Calculated properties

K<sub>2</sub>MgO<sub>2</sub> (Ibam) by DD-r2SCANH => theoretical bandgap energy 6.24 eV
La2NiRhO6 (P21/c), (001) surface by DFT (r2SCAN) (remark: perhaps lowered by a distortion) => surface energy per unit area 1.45 J/m^2